Calculated properties

Calculations on LaNb2Ru3 (P4/mmm, #123) (+1.6% biaxial strain in the (100) plane) with DFT-HSE06 (remark: without LO-TO splitting) yield a highest-frequency Γ mode without LO–TO splitting of 285 cm^-1. Calculations on YIn2Al (P4/mmm, #123) with HSE12s yield a G_Hill of 37.45 GPa, an E_VRH of 94.02 GPa, a c11 of 118.1 GPa, a c12 of 36.69 GPa, a c13 of 39.65 GPa and a c33 of 108.4 GPa. With r²SCAN+D3(BJ)-ATM, we obtain for NaBaSeF (P4/nmm) (on the lattice of NaBaTeF) (remark: without LO-TO splitting) a highest-frequency Γ mode without LO–TO splitting of 258 cm^-1. With DFT-r2SCAN, we obtain for Mg6HfO8 (Fm-3m, #225) a lowest q = 0 optical phonon frequency ν_opt (minus sign if imaginary) of 154.2 cm^-1, an average κL at 300 K of 8.852 W/m·K and a lattice thermal conductivity (κxx + κyy + κzz)/3 at 300 K with one isotope per element of 8.953 W/m·K. Calculations on In2SnTeO8 (Cmmm, #65) (at 6 GPa) with DFT-r2SCAN yield a calculated lowest direct band-gap energy E_dir of 1.640 eV. With optB86b-vdW, we obtain for RuSF (P3m1, #156) a density of electronic states g(E) within roughly 0.2 eV on either side of the Fermi level of 0.886 states/eV per atom, a ⟨vF⟩ of 1.419 10⁵ m/s, a DOS spin polarization near EF of -34.66 % and a maximum spin magnetic moment on a single atom of 0.360 Bohr magnetons. With SOGGA11, we obtain for AgIr2Sn2 (P-3m1, #164) a volume of 19.4 Å^3/atom. With DFT-PBEsol, we obtain for MgAgSb (P63mc) a bulk modulus B of 66 GPa.